Q: What does rev-vdW-DF2 give for the band of the bend of OH bonded to Ru and Si (one mode per cell) at the reacting site before the step O-Ru(C5H5)* + HCOOH → O-Ru(O2CH)* + CpH (earlier: RuCp2 binds at O-H and loses Cp as CpH) on hydroxylated α-cristobalite SiO<sub>2</sub>(101) (single silanols, 4.9 OH/nm²) (A<sub>cell</sub> = 1.6 nm²) (remark: such values missed their lab check in r2SCAN+rVV10)?
A: The harmonic frequency ω is 956 cm⁻¹.

Task: estimate the DD-r2SCAN result for Pt on Si's site next to Se on Si's site in diamond cubic Si (Fd-3m) (in its lowest form at each charge).
Answer: minimum eigenvalue of the elastic dipole tensor P(q = +2), electron chemical potential at the VBM (positive for a defect that expands the host) -4.2 eV, elastic dipole tensor, middle principal component, q = +2, E<sub>F</sub> at VBM, positive if the defect expands the lattice -4.2 eV and maximum principal elastic dipole, charge +2, E<sub>F</sub> − E<sub>VBM</sub> = 0 (positive for expansion) 13.5 eV

Q: What does DD-r2SCAN give for C on O's site next to Ta on Hf's site in HfZrO4 (Pc) (an ordered alloy, in its lowest form at each charge) (remark: not checked against measurements)?
A: The minimum eigenvalue of the elastic dipole tensor P(q = -3), electron chemical potential at the VBM (positive for a defect that expands the host) is 6.6 eV, the elastic dipole tensor, middle principal component, q = -3, E<sub>F</sub> at VBM, positive if the defect expands the lattice is 13.9 eV and the maximum principal elastic dipole, charge -3, E<sub>F</sub> − E<sub>VBM</sub> = 0 (positive for expansion) is 24.1 eV.

Q: What does r2SCAN with semicore states give for an O atom (bonded to 2 Ga and 1 Zn at 1.82 to 1.95 Å) in amorphous oxide with a metal composition of In:Ga:Zn = 1:4:1 (pristine structure from quench run 4) (remark: such values missed their lab check; a learned potential made the glass)?
A: The electric quadrupole coupling constant C_Q of the O-17 nucleus is 4.73 MHz.

Q: What does LAK ΔSCF on r2SCAN geometries give for an O atom (of a hydroxyl; neighbours Ga at 2.00 Å (which has 5 O), Zn at 2.10 Å (4 O), Zn at 2.15 Å (3 O); H at 0.987 Å; 0.99 Å from the defect) at interstitial H (charge -1; as a hydroxyl; nearest metals Zn at 2.6 Å, Zn at 2.6 Å, Zn at 2.6 Å, Ga at 2.6 Å and Zn at 2.8 Å) in amorphous oxide with a metal composition of In:Ga:Zn = 1:3:6 (remark: a learned potential made the glass; it may ionize in a larger cell; metals trap two of the electrons, and in HSE06 such forms are almost never as stable as charge +1; includes a lasting rearrangement of the glass; without the cell's charged background, about 0.2 eV higher per unit of positive charge)?
A: The O 1s core-level binding energy shift relative to the O average in the defect-free film is 0.90 eV.

Task: estimate the HSE06-D3(BJ)//r2SCAN+rVV10 result for the reaction AsH3(g) + H* → AsH2* + H2(g) (exchange with a surface group; the two bonds swap partners) at a surface Ge atom on (2×1) phase of H-covered Ge(001) (lateral cell area of 2.56 nm²) (remark: not checked against measurements).
Answer: activation energy with respect to the adsorbed reactant 1.94 eV, E<sub>TS</sub> − E(separated reactants) 1.61 eV, reverse activation energy from the adsorbed products 2.28 eV and overall activation energy, largest rise from any state to a later one, with desorption included 1.94 eV

Task: estimate the r2SCAN with semicore states result for an O atom (bonded to 4 In at 2.09 to 2.64 Å) in amorphous oxide of In and Ga in the atomic ratio 3:1 (pristine structure from quench run 7) (remark: such values missed their lab check; a learned potential made the glass).
Answer: electric quadrupole coupling constant C_Q of the O-17 nucleus 3.23 MHz

Task: estimate the r2SCAN result for a Ga atom (neighbours O at 1.81, 1.83 and 1.86 Å; H at 1.61 Å; nearest metal Ga at 2.82 Å; 1.61 Å from the defect) at an O vacancy holding two H (charge 0; as two H on metals; the missing O was bonded to 2 Ga and 1 Zn; nearest metals Zn at 1.7 Å, Ga at 1.9 Å, Ga at 2.1 Å, Ga at 3.1 Å and Zn at 3.3 Å) in amorphous oxide with a metal composition of In:Ga:Zn = 1:2:1 (remark: such values missed their lab check; a learned potential made the glass).
Answer: quadrupole interaction constant C_Q of the ⁷¹Ga nucleus -9.7 MHz and electric-field-gradient (EFG) asymmetry η 0.25

Task: estimate the PBEsol on r2SCAN+rVV10 geometries result for the 4-cation-layer brookite TiO<sub>2</sub>(111) slab in vacuum (Miller indices referred to a 9.2 × 5.4 × 5.1 Å cell, 4 HF adsorbed per 74 Å² surface cell on each side) (remark: not checked against measurements).
Answer: surface formation energy (mean of both faces, relative to the crystal and free HF at 0 K) -0.37 J/m2 and [E(slab + n HF) − E(bare slab) − n E(HF)]/n -1.456 eV

Q: What does LAK on r2SCAN geometries give for a Zn atom (bonded to 4 O; 3.58 Å from the defect) at an O vacancy holding one H (charge +1; as H on metal; the missing O was bonded to 3 Ga; nearest metals Ga at 1.9 Å, Ga at 2.0 Å, Ga at 2.1 Å, Ga at 3.0 Å and Ga at 3.5 Å) in amorphous oxide of Ga and Zn in the atomic ratio 5:1 (remark: such values missed their lab check; a learned potential made the glass)?
A: The electric quadrupole interaction constant C_Q(⁶⁷Zn) is -26.9 MHz.

Q: What does r2SCAN-D4//ωB97X-D3(BJ) give for the gas-phase dissociation GeMe3(dmp) → GeMe2(dmp) + CH3 (dmp: 3-dimethylaminopropyl) (remark: not checked against measurements)?
A: The ΔE<sub>diss</sub>(0 K) is 3.10 eV.

Q: What does ωB97X-D3(BJ) give for the transition state of the gas-phase oxidative addition WCp2 + GeH4 → WH(GeH3)Cp2 (triplet path)?
A: The imag. freq. (abs. value) is 129 cm⁻¹, the net charge of the first reactant fragment from Hirshfeld population analysis is 0.17 e and the summed atomic spin populations Σρ_spin of the reactant 1 fragment is 1.81.

Q: What does TASK on r2SCAN+rVV10 geometries give for (0001)-oriented wurtzite AlN between shorted (111)-oriented platinum electrodes (8 cation planes thick, fcc Pt strained to fit the film, abrupt single-domain model, with 1/3 H added for each outermost cation at its top interface) (remark: not checked against measurements; an electrode reconstructed; such voltages were far off in lab checks, mostly with the wrong sign)?
A: The internal bias voltage at zero displacement field (top minus bottom electron barrier height) is -0.14 V.

Q: What does r2SCAN+rVV10 give for a single Ag adatom on Au(111) under 3% of biaxial compression (remark: this method missed its lab check on metal adatoms)?
A: The adsorption energy relative to the free atom (negative = bound) is -2.527 eV.

Task: estimate the DD-r2SCAN result for the (Al<sub>Sn</sub>–Al<sub>Sn</sub>) defect complex in rutile stannic oxide (P4<sub>2</sub>/mnm) (minimum-energy configuration at every charge state) (remark: the supercell may bias an open shell's anisotropy; not checked against measurements).
Answer: formation energy shift per percent of tensile biaxial (001) strain, q = -1, at E<sub>F</sub> = E<sub>V</sub> 156 meV/% and ∂E<sub>form</sub>/∂ε for [100] uniaxial loading with free lateral relaxation, tensile strain positive, charge -1, Fermi energy at the VBM 31 meV/%

Task: estimate the HSE06 on r2SCAN geometries result for an O atom (bonded to 2 In and 1 Ga; 3.29 Å from the defect) at an O vacancy holding one H (charge -1; as H on metal; the missing O was bonded to 2 In and 2 Ga; nearest metals In at 1.6 Å, In at 2.1 Å, Ga at 2.2 Å, Ga at 2.3 Å and Zn at 3.4 Å) in amorphous oxide with a metal composition of In:Ga:Zn = 2:3:1 (remark: such values missed their lab check; a learned potential made the glass; metals trap two of the electrons, and in HSE06 such forms are almost never as stable as charge +1).
Answer: electric quadrupole coupling constant C_Q of the O-17 nucleus 4.10 MHz

Task: estimate the LAK on r2SCAN geometries result for an O atom (bonded to 1 Ga and 2 Zn; 3.39 Å from the defect) at interstitial H (charge -1; as H on metal; nearest metals Zn at 1.7 Å, Ga at 1.7 Å, Ga at 2.8 Å, Ga at 3.0 Å and Ga at 3.4 Å) in amorphous oxide of Ga and Zn in the atomic ratio 2:1 (remark: such values missed their lab check; a learned potential made the glass; usually not the lowest form at this charge).
Answer: electric quadrupole coupling constant C_Q of the O-17 nucleus 5.01 MHz

Q: What does RPBE//r2SCAN+rVV10 give for the reaction HBr(g) → Br(surface) + 1/2 H2(g) on molybdenum (100) surface, bare before adsorption, with 1.3 × 10¹⁴ Br atoms/cm² adsorbed (A = 0.79 nm² per surface cell) (remark: r2SCAN+rVV10 missed its lab check; a rebuilt layer, which a real surface needn't reach; r2SCAN+rVV10's magnetism here may be an artefact)?
A: The mean energy change of the reaction on going from zero to this coverage is -2.04 eV.

Q: What does r2SCAN+rVV10 give for a ferroelectric Pca2_1 Hf<sub>0.5</sub>Zr<sub>0.5</sub>O<sub>2</sub>(001) film sandwiched between Mo(110) electrodes under short-circuit conditions (t = 8 cation layers, ordered alloy, bcc Mo strained to film, monodomain, abrupt interfaces, P = 0 for cubic fluorite, +1/2 F per outermost cation at top interface, P up (toward top)) (remark: not checked against measurements)?
A: The normal component of the electric field within the film (negative if directed against the polarisation) is 1.5 MV/cm.

Task: estimate the ωB97X-D3(BJ) result for the initial complex of RhF<sub>6</sub> with BCl<sub>3</sub> on the gas-phase ligand-exchange pathway to RhClF<sub>5</sub> + BCl<sub>2</sub>F (spin quartet).
Answer: entropy minus the summed entropies of the isolated reactants, all at 1 bar and 298 K -134.8 J/(mol K), net charge of the first reactant fragment from Hirshfeld population analysis -0.30 e and summed atomic spin populations Σρ_spin of the reactant 1 fragment 2.00

Task: estimate the HSE06 result for Sb on Se's site in free-standing monolayer 1T-SnSe2 (remark: the defect holds the carrier little better than the perfect sheet does; the same atoms are lower as another defect; such values missed their lab check).
Answer: (2+/+) charge transition level above the VBM -0.32 eV, (2+/+) charge transition level below the CBM 1.85 eV and defect level ε(+2/+1) with respect to the vacuum level -6.90 eV

Q: What does RPBE on r2SCAN geometries give for Ni on Si's site in IrSi (Pnma) (remark: not checked against measurements)?
A: The heat of solution of nickel (references: bulk Ni and bulk Si) is 2.60 eV.

Task: estimate the RPBE//rev-vdW-DF2 result for the surface reaction SiH(CH<sub>3</sub>)<sub>3</sub>(ads) → SiH(CH<sub>3</sub>)<sub>2</sub>(ads) + CH<sub>3</sub>(ads) on Ru(0001) at an initial CH<sub>3</sub> coverage of 5.9 nm⁻² (lateral cell area: 1.02 nm²) (remark: only an estimate, as no saddle converged; the clean surface's value is doubtful).
Answer: ΔΔE_TS (covered − clean, each vs. gas phase) -0.13 eV

Task: estimate the PBEsol on HSE06 geometries result for interstitial H (charge +1; 1.3 Å into the amorphous SiO2 from the interface; nearest its centre are H at 0.0 Å, O at 1.0 Å and Si at 2.3 Å) in a stack of HfO<sub>2</sub> (monoclinic, (001) orientation) on SiO<sub>2</sub> (amorphous) (remark: atoms' shifts narrowly missed their lab check; one small model of the interface).
Answer: change in initial-state Si 2p binding energy caused by the defect at one atom 3.8 Å from its centre 0.32 eV, change in initial-state O 1s binding energy caused by the defect at one atom 3.8 Å from its centre 0.24 eV, change in initial-state Hf 4f binding energy caused by the defect at one atom 3.9 Å from its centre 0.25 eV and change in initial-state O 1s binding energy caused by the defect at one atom 3.9 Å from its centre 0.27 eV

Q: What does B3LYP-D4/C-PCM with 12 explicit outer waters give for the monocation [Ti(C<sub>4</sub>H<sub>5</sub>O<sub>6</sub>)(OH)<sub>2</sub>(H<sub>2</sub>O)<sub>2</sub>]⁺ in water solution (octahedral, singlet, ligand bound by 1 alcohol O and 1 alcohol OH, protonated at carboxyl O ×2 and coordinated alcohol O; ligand, in any protonation state: L-tartrate)?
A: The mean bond length from Ti to the ligand's alcohol O is 1.878 Å, the average titanium–alcohol OH bond length is 2.256 Å, the Ti–O(H) bond length (avg.) is 1.817 Å, the d<sub>avg</sub>(Ti–OH₂) is 2.122 Å, the number of solute–H···OH₂ hydrogen bonds to the outer waters is 7 and the no. of H-bonds accepted from outer H₂O is 4.

Task: estimate the r2SCAN+rVV10 result for the band of the less bonded S-H stretch of hydrogen-bonded SH2 bonded to Zn (one mode per cell) at the reacting site before the step S-H* + HfCl4 → S-HfCl3* + HCl on zincblende ZnS(110) surface with one H<sub>2</sub>S adsorbed per surface Zn atom and 1/3 of the molecules dissociated to SH + H (A<sub>cell</sub> = 1.2 nm²).
Answer: average bond length for the stretching mode 1.363 Å, Cartesian IFC between the bonded atoms in the bond direction 21.0 eV/Å² and H-bond length d(H···S) 2.53 Å

Q: What does r2SCAN+rVV10 give for Hf adatom on free-standing O-doped 1H-MoSe<sub>2</sub> monolayer (one upper-face Se replaced by O) (initial adsorption site, atom arriving from below)?
A: The Bader charge of Hf is 1.42 e, the local magnetic moment on the Hf atom from Hirshfeld partitioning is 0.44 μ_B, the net spin magnetization is 2 μ_B, the shortest Hf–Se interatomic distance is 2.39 Å and the shortest Hf–Mo interatomic distance is 2.71 Å.

Q: What does r2SCAN on HSE06 geometries give for a technetium dopant on a gallium site in zinc-blende gallium phosphide (charge -1, spin 1/2, about C3v symmetry, nucleus: Ga with 4 P at 2.34 to 2.36 Å, 3.79 Å from the atom with the most spin, mean of 3 alike) (remark: rough, as it's sensitive to the k-mesh; the isotropic part lacks core polarization; in a test radical the isotropic part was over 25% off the all-electron value)?
A: The ⁶⁹Ga isotropic hyperfine coupling is -35.3 MHz and the dipolar hyperfine coupling T(⁶⁹Ga) (A∥ = A<sub>iso</sub> + 2T) is -2.07 MHz.

Task: estimate the HSE06 result for La<sub>Zr</sub> in zircon-type ZrSiO<sub>4</sub> (charge 0, spin 1/2, about C1 symmetry, nucleus: O with 1 Si at 1.59 Å, 1 Zr at 2.13 Å and 1 La at 2.46 Å, 2.43 Å from the atom with the most spin) (remark: the defect's images may have set the spin's place).
Answer: ¹⁷O HFC principal value A<sub>ii</sub> (lowest in magnitude) 10.3 MHz, intermediate-magnitude principal value of the ¹⁷O hyperfine tensor 10.5 MHz, ¹⁷O A-tensor eigenvalue of largest magnitude -35.8 MHz and core correction A<sub>1c</sub> to the ¹⁷O Fermi-contact hyperfine coupling 12.9 MHz

Q: What does HSE06 give for the (Ca<sub>Hf</sub>–V<sub>O</sub>) defect complex in monoclinic hafnia (P2<sub>1</sub>/c) (3-fold Hf-coordinated O site, mean distance 2.08 Å, total magnetic moment 0 μB for q = +2 and 1 μB for q = +1, metastable configuration for q = +2) (remark: may be a broken-symmetry spin state; one charge is never the lowest (negative U); the host itself traps this carrier about as well)?
A: The (2+/+) charge transition level above the VBM is 0.26 eV and the (2+/+) charge transition level below the CBM is 5.46 eV.

Q: What does r2SCAN+rVV10 give for the reaction O-H* + ZnEt2 → O-ZnEt* + C2H6 (first ligand exchange) on hydroxylated monoclinic ZrO<sub>2</sub> (-111) with a bridging OH density of 4.5 nm⁻² (lateral cell size 1.33 nm²) (remark: includes a rearrangement of the surface)?
A: The ZPE(adsorbed pre-reaction complex) − ZPE(separated reactants) is -0.02 eV.

Q: What does harmonic transition-state theory on optB88-vdW//rev-vdW-DF2 give for the reaction SiH2Cl2* → SiH2Cl* + Cl* on Si-terminated MnP-type RhSi(011) (axes b < a < c) precovered with 10.1 F per nm² (1.58 nm² cell) (remark: the same calculation in rev-vdW-DF2 missed its lab check on clean surfaces' barriers; the surface itself rearranges; the layer rearranges into a lower form than its reference; the layer has a lower arrangement that the search missed; counts from the reactant's rearranged layer; the top may be too high, as its layer is in a higher form than the reactant's; may include a further rebuilding of the surface; only an estimate, as no saddle converged)?
A: The base-10 logarithm of the forward reaction rate constant in s⁻¹ at 200 °C is 5.9, the base-10 logarithm of the forward reaction rate constant in s⁻¹ at 300 °C is 7.0 and the base-10 logarithm of the forward reaction rate constant in s⁻¹ at 400 °C is 7.8.